amorphous InZnO_x (In/Zn = 5/1), Zn atom (bonded to 4 O; 3.24 Å from the defect) at interstitial H (charge +1; as a hydroxyl; nearest metals In at 2.5 Å, In at 2.6 Å, In at 2.7 Å, In at 2.8 Å and In at 3.2 Å)
functional: r2SCAN meta-GGA
remark: such values missed their lab check; a learned potential made the glass
C_Q(⁶⁷Zn): -13.5 MHz
EFG asymmetry parameter η: 0.76

a-InGaZnO (In:Ga:Zn = 1:1:4), Zn atom (bonded to 4 O; 2.39 Å from the defect) at interstitial H (charge -1; as a hydroxyl; nearest metals Zn at 2.4 Å, Ga at 2.6 Å, Zn at 2.6 Å, Ga at 2.7 Å and Zn at 2.8 Å)
functional: r2SCAN meta-GGA
remark: such values missed their lab check; a learned potential made the glass; the structure isn't a minimum in HSE06; it may ionize in a larger cell; metals trap two of the electrons, and in HSE06 such forms are almost never as stable as charge +1; includes a lasting rearrangement of the glass
C_Q(⁶⁷Zn): 15.6 MHz
EFG asymmetry parameter η: 0.87

amorphous Ga-Zn oxide (Ga:Zn = 1:1), Zn atom (bonded to 4 O; 3.86 Å from the defect) at interstitial H (charge -1; as a hydroxyl; nearest metals Zn at 2.2 Å, Zn at 2.3 Å, Zn at 2.4 Å, Zn at 2.5 Å and Zn at 2.8 Å)
functional: HSE06 on r²SCAN geometries
remark: such values missed their lab check; a learned potential made the glass; metals trap two of the electrons; includes a lasting rearrangement of the glass
C_Q(⁶⁷Zn): -18.6 MHz

amorphous InZnO_x (In/Zn = 1/1), Zn atom (bonded to 4 O; 3.87 Å from the defect) at an O vacancy (charge 0; the missing O was bonded to 4 In; nearest metals In at 1.4 Å, In at 2.0 Å, In at 2.4 Å, In at 2.5 Å and Zn at 3.3 Å)
functional: LAK on r²SCAN geometries
remark: such values missed their lab check; a learned potential made the glass
C_Q(⁶⁷Zn): 20.6 MHz